Calculated properties

We ran ωB97M-V//ωB97X-D3(BJ) on the gas-phase dissociative electron attachment e⁻ + dmap → CH2NMe2⁻ + MeCHO (parent molecule: 1-dimethylamino-2-propoxyl radical) (remark: not checked against measurements) and found that its thermochemical threshold energy at 0 K is 0.30 eV.
When the complex formed by an interstitial O atom and a Te substitutional (O$_{\mathrm{i}}$–Te$_{\mathrm{Si}}$) in diamond cubic silicon (q = +1, point group Cs) is calculated with RPBE at r2SCAN's lattice, the mean distance from O to 2 Si neighbours (for the defect's O, 64-site cell, one k-point) is 1.636 Å.
When CaPtGe (#62) (crystal structure from r2SCAN, cell edges b, a, c in order of increasing length) is calculated with LAK, the ballistic conductance per area (across the (001) plane) is 0.393 ×10¹⁵ S/m², the ballistic conductance per area (across the (100) plane) is 0.321 ×10¹⁵ S/m², the ballistic conductance per area (across the (010) plane) is 0.492 ×10¹⁵ S/m², the ballistic conductance per area (across the (110) plane) is 0.457 ×10¹⁵ S/m², the ballistic conductance per area (across the (101) plane) is 0.399 ×10¹⁵ S/m² and the ballistic conductance per area (across the (011) plane) is 0.483 ×10¹⁵ S/m².
When the gas-phase insertion ScCl3 + SiCl2 → Sc(SiCl3)Cl2 is calculated with ωB97X-D3(BJ), the Sc-Cl distance (broken bond, in the product) is 4.17 Å, the Sc-Cl Mayer bond order (broken bond, in the product) is 0.03, the Sc-Si distance (new bond in the product) is 2.62 Å, the Sc-Si Mayer bond order (new bond in the product) is 0.70, the Si-Cl distance (new bond in the product) is 2.04 Å and the Si-Cl Mayer bond order (new bond in the product) is 1.24.